Calculated properties

compound  case  functional  remark  result
proton bound to oxygen at the 180-degree domain wall on (110) in polar orthorhombic (Pca21) Hf0.5Zr0.5O2  tetragonal pattern inverted, polar layers in registry, alternating cation planes along c, charge state +1, defect at fractional (0.25, 0.75, 0.25) of the non-polar parent, O site with 3-fold coordination, 74 Å² of wall area per defect  PBEsol on r²SCAN+rVV10 geometries  not checked against measurements; uncorrected for its images' field, which can attract the wall  E_bind (defect–wall, positive when attractive) 0.142 eV; unsigned energy difference of the defect between the two domains 0.000 eV
180° domain wall on (110) in ferroelectric orthorhombic Pca2_1 HfO2 with Gd substituted for Hf at the wall  tetragonal order reversed, polar layers in registry, q = -1 e, defect site (0, 0, 0) referred to the non-polar parent cell, 1 defect / 73 Å² of wall  HSE06 on r²SCAN+rVV10 geometries  not checked against measurements; uncorrected for its images' field, which can attract the wall  E_bind (defect–wall, positive when attractive) 0.058 eV; unsigned energy difference of the defect between the two domains 0.003 eV
Fe substituting for Zn at the 180° domain wall on (21-30) in wurtzite ZnO  stepped IDB* (a kink each 2½ cells), propagating through movement of those kinks, net defect charge +1, one defect in each 89 Å² of wall  r²SCAN+rVV10  not checked against measurements; uncorrected for its images' field, which can attract the wall  E_bind (defect–wall, positive when attractive) 0.078 eV; unsigned energy difference of the defect between the two domains 0.000 eV
substitutional Sr atom occupying the Hf site at the (011) wall between head-to-tail 90° domains in polar orthorhombic HfO2 (Pca21)  b↔c twin, operation (a,c,b), charge state -2, defect at (0, 0, 0) in the nonpolar parent cell, one defect per 74 Å² of domain wall  HSE06 on r²SCAN+rVV10 geometries  not checked against measurements; the periodic cell distorts the wall's potential step; the wall slides freely from some places; the wall is held partway through a step, so it depends on the defects' spacing; uncorrected for its images' field, which can attract the wall  E_bind (defect–wall, positive when attractive) 0.189 eV
a vacancy of O at the 180° domain wall on (010) in polar orthorhombic (Pca21) HfO2  with the tetragonal pattern kept and the polar layers in register, at -1% biaxial strain across the polar axis, charge 0, defect at (0.25, 0.25, 0.25) of the non-polar parent's cell, 4-fold O site, one defect per 53 Å² of wall  HSE06 on r²SCAN+rVV10 geometries  not checked against measurements  E_bind (defect–wall, positive when attractive) -0.002 eV; unsigned energy difference of the defect between the two domains 0.001 eV
Mn substituting for Al at the 180° domain wall on (11-20) in wurtzite AlN  armchair inversion domain boundary, charge state -1, one defect per 107 Å² of wall area  PBEsol on r²SCAN+rVV10 geometries  not checked against measurements; uncorrected for its images' field, which can attract the wall  E_bind (defect–wall, positive when attractive) 0.013 eV; unsigned energy difference of the defect between the two domains 0.000 eV
Ca substituting for Zn at the 180° domain wall on (21-30) in wurtzite ZnO  stepped IDB* (a kink each 2½ cells), propagating through movement of those kinks, net defect charge 0, one defect in each 89 Å² of wall  HSE06 on r²SCAN+rVV10 geometries  not checked against measurements  E_bind (defect–wall, positive when attractive) 0.062 eV; unsigned energy difference of the defect between the two domains 0.000 eV
Si in place of Hf paired with a vacancy of O at the 180° domain wall on (100) in polar orthorhombic (Pca21) HfO2  with the tetragonal pattern reversed and the polar layers in register, charge 0, defect at (0, 0, 0) and (0.25, -0.25, 0.25) of the non-polar parent's cell, 3-fold O site, one defect per 51 Å² of wall  PBEsol on r²SCAN+rVV10 geometries  not checked against measurements; the defect partly reverses its neighbours; the wall is held partway through a step, so it depends on the defects' spacing  E_bind (defect–wall, positive when attractive) 0.736 eV